Calculated properties

Q: What does r2SCAN give for Ba$_2$IrPd$_3$Sn$_4$ (space group No. 115)?
A: The electron occupation of the 5s subshell per tin atom is 1.5, the barycentre of the filled part of the Sn 5s band referenced to the Fermi energy is -7.42 eV, the electron occupation of the 5p subshell per tin atom is 2.9 and the barycentre of the filled part of the Sn 5p band referenced to the Fermi energy is -2.77 eV.

Q: What does r2SCAN give for LaPt$_3$Ge (space group No. 63)?
A: The electron occupation of the 4s subshell per germanium atom is 1.4, the barycentre of the filled part of the Ge 4s band referenced to the Fermi energy is -9.84 eV, the electron occupation of the 4p subshell per germanium atom is 2.7 and the barycentre of the filled part of the Ge 4p band referenced to the Fermi energy is -4.39 eV.

Task: estimate the r2SCAN result for LaAcInN$_3$ (space group No. 11).
Answer: electron occupation of the 5d subshell per lanthanum atom 1.5, DOS-weighted average of E − E$_{VBM}$ over occupied La 5d states -2.13 eV, electron occupation of the 4f subshell per lanthanum atom 0.2, DOS-weighted average of E − E$_{VBM}$ over occupied La 4f states -1.25 eV, electron occupation of the 5s subshell per indium atom 0.8 and DOS-weighted average of E − E$_{VBM}$ over occupied In 5s states -6.02 eV

Task: estimate the r2SCAN result for LaNi$_4$P$_{12}$ (space group No. 204).
Answer: electron occupation of the 5d subshell per lanthanum atom 2.2, barycentre of the filled part of the La 5d band referenced to the Fermi energy -5.55 eV, electron occupation of the 4f subshell per lanthanum atom 0.3, barycentre of the filled part of the La 4f band referenced to the Fermi energy -2.51 eV, electron occupation of the 3d subshell per nickel atom 8.8 and barycentre of the filled part of the Ni 3d band referenced to the Fermi energy -3.23 eV